{"formula": "trigonal Nb5MoC3B3", "sg": "P3m1", "xc": "r²SCAN", "calculated band gap [eV]": 0.0}
{"formula": "tetragonal MgCdTe2", "sg": "P4/mmm", "xc": "PET-OMAD-S (machine-learned potential)", "remark": "without LO-TO splitting", "highest zone-center phonon [cm⁻¹]": 162}